Simulation summary

monoclinic HfO2, interstitial Hf, total magnetic moment 0 μB for q = 0 and 1 μB for q = -1 by r2SCAN (remark: one vibration describes it poorly; from an extrapolated curve; such barriers missed their lab check, and real ones can be far lower) => classical capture barrier from the configuration-coordinate curves (electron capture at charge 0) 0.17 eV, Marcus capture barrier (electron capture at charge 0) 0.13 eV